With PET-OMat-S (machine-learned potential), we obtain for the neutral Li vacancy (site 1 of 4) in Li4CuCl5 (lithium copper chloride) (R3m) (40-atom cell, from the pure elements) a formation energy of 3.32 eV.

Calculations on a neutral O interstitial in Ag3BrI2 (Cm) (30-atom cell, from the pure elements) with LAK (remark: doubtful: it includes the strain energy of another functional's geometry) yield a formation energy of 0.86 eV.

Calculations on the neutral C vacancy in Hf4GeC2Bi (P-6m2) (32-atom cell, from the pure elements) with r²SCAN yield a formation energy of 3.42 eV.

Calculations on a neutral Si interstitial in Sn2GeSi5 (P3m1) (64-atom cell, from the pure elements) with HSE (remark: doubtful: it includes the strain energy of another functional's geometry) yield a formation energy of 2.97 eV.

Calculations on a neutral Ba self-interstitial in Ba2Sr3Ca4 intermetallic (C2/m) (36-atom cell, from the pure elements) with HSE (remark: doubtful: it includes the strain energy of another functional's geometry) yield a formation energy of 1.53 eV.

Calculations on the neutral Si vacancy (site 3 of 3) in Hf3Co2Ni4Si6 (hafnium cobalt nickel silicide) (C2/m) (45-atom cell, from the pure elements) with GGA-PBEsol yield a formation energy of 2.82 eV.

With optPBE-vdW, we obtain for the neutral Rh vacancy (site 1 of 5) in MoFeRh14 intermetallic (P4/mmm) (32-atom cell, from the pure elements) (remark: doubtful: it includes the strain energy of another functional's geometry) a formation energy of 1.55 eV.

With r²SCAN, we obtain for the neutral Ca vacancy in Ca2Ir4ZnGe3 (calcium iridium zinc germanide) (P-4m2) (30-atom cell, from the pure elements) a formation energy of 3.78 eV.

Calculations on the neutral Sb vacancy (site 2 of 4) in In3Ga4Sb7 (indium gallium antimonide) (I-4m2) (28-atom cell, from the pure elements) with r²SCAN+D3(BJ) yield a formation energy of 2.56 eV.

Calculations on a neutral Ge self-interstitial in Sn2Ge3 (tin germanide) (I4_1) (30-atom cell, Sn-rich) with r²SCAN yield a formation energy of 3.08 eV.

Calculations on a neutral Al antisite on the La site in LaPtAlSi2 (lanthanum platinum aluminum silicide) (I4mm) (45-atom cell, from the pure elements) with r²SCAN-L (remark: doubtful: it includes the strain energy of another functional's geometry) yield a formation energy of 4.45 eV.

With r²SCAN, we obtain for the neutral N vacancy in La2MnZnN (lanthanum manganese zinc nitride) (P4/mmm) (30-atom cell, from the pure elements) a formation energy of 3.63 eV.